Calculated properties

According to binary-encounter-Bethe (BEB) theory on Hartree-Fock orbitals with an ωB97M-V threshold, gaseous SbCl2(NiPr2) (name: dichloro(diisopropylamido)antimony) (remark: this method missed its lab check) has a peak total electron-impact ionization cross section of 27.6 Å².
According to binary-encounter-Bethe (BEB) theory on Hartree-Fock orbitals with an ωB97M-V threshold, gaseous YCl2(NEt2) (name: dichloro(diethylamido)yttrium) (remark: not checked against measurements) has a peak total electron-impact ionization cross section of 22.6 Å² and an electron energy at the peak of the ionization cross section of 74 eV.
According to binary-encounter-Bethe (BEB) theory on G0W0 levels//ωB97X-D3(BJ), gaseous TiCl2(OMe)2 (name: dichlorodimethoxotitanium) (remark: not checked against measurements) has a peak total electron-impact ionization cross section of 19.8 Å² and an electron energy at the peak of the ionization cross section of 78 eV.
According to binary-encounter-Bethe (BEB) theory on Hartree-Fock orbitals with an ωB97M-V threshold, gaseous MoCl5(thf) (name: pentachloro(tetrahydrofuran)molybdenum) (remark: not checked against measurements; its ionization threshold is unsure) has a peak total electron-impact ionization cross section of 29.6 Å² and an electron energy at the peak of the ionization cross section of 76 eV.
At the binary-encounter-Bethe (BEB) theory on G0W0 levels//ωB97X-D3(BJ) level, gaseous AsH2(vinyl) (name: vinylarsine) (remark: this method missed its lab check) shows a peak total electron-impact ionization cross section of 10.2 Å².
At the binary-encounter-Bethe (BEB) theory on G0W0 levels//ωB97X-D3(BJ) level, gaseous Fe(CO)4(PMe3) (name: tetracarbonyl(trimethylphosphine)iron) (remark: not checked against measurements) shows a peak total electron-impact ionization cross section of 28.9 Å² and an electron energy at the peak of the ionization cross section of 86 eV.
According to binary-encounter-Bethe (BEB) theory on G0W0 levels//ωB97X-D3(BJ), gaseous Mo(NH2)4 (name: tetraamidomolybdenum) (remark: not checked against measurements) has a peak total electron-impact ionization cross section of 19.5 Å² and an electron energy at the peak of the ionization cross section of 70 eV.
At the binary-encounter-Bethe (BEB) theory on G0W0 levels//ωB97X-D3(BJ) level, gaseous Ru(CO)3(OH2) (name: aquatricarbonylruthenium) (remark: not checked against measurements) shows a peak total electron-impact ionization cross section of 18.8 Å² and an electron energy at the peak of the ionization cross section of 84 eV.